Computed values

| Formula | Space group | Case | Theory | Mean distance from Sn to its 4 nearest neighbours [Å] |
|---|---|---|---|---|
| MgSnN2 | Cm | - | HSE06 | 2.071 |
| SnGeSi<sub>6</sub> | P222<sub>1</sub> | 2/2 superlattice | HSE06 | 2.550 |